r²SCAN run on YSb3O9 [P2_1/m] finished: density of states effective mass for electrons = 0.41 m_0, 300 K effective density of conduction-band states N_C = 6.6e+18 cm⁻³, splitting between the lowest and second-lowest conduction bands = 1.58 eV, hole effective mass m_p* = 14 m_0, effective hole mass for density of states calculations = 24 m_0, effective density of states in the valence band at 300 K = 3e+21 cm⁻³
r2SCAN+rVV10 run on Tl5Se2Br [I4/mcm] finished: density of states effective mass for electrons = 0.24 m_0, 300 K effective density of conduction-band states N_C = 2.9e+18 cm⁻³, splitting between the lowest and second-lowest conduction bands = 0.41 eV, hole effective mass m_p* = 0.26 m_0, effective hole mass for density of states calculations = 0.27 m_0, effective density of states in the valence band at 300 K = 3.6e+18 cm⁻³